Calculated properties

An O atom (bonded to 2 In and 2 Zn; 3.78 Å from the defect) at interstitial H (charge -1; as H on metal; nearest metals Zn at 1.6 Å, Zn at 2.6 Å, Ga at 2.7 Å, Zn at 3.1 Å and In at 3.1 Å) in amorphous InGaZnO4 of low density (5.24 g/cm³) was studied in LAK on r2SCAN geometries (remark: such values missed their lab check; a learned potential made the glass; usually not the lowest form at this charge), where its C_Q (e²qQ/h) of ¹⁷O equals 2.12 MHz.